Calculated properties

initially bare Si(100), with buckled dimers (p(2×2)), after adding 13.5 F per nm², one impact of a neutral 25 eV Xe atom, incident along the normal, on a line that passes 0.72 Å from F 1.0 Å above the top and 1.81 Å from Si 0.2 Å below the top, slab at 0 K by r²SCAN+rVV10 on r²SCAN geometries (remark: not checked against measurements; a longer run might end differently; one trajectory, not a mean) -> permanent energy change of the relaxed substrate and any sputtered or scattered species at rest, referenced to the unbombarded substrate and free projectile 4.20 eV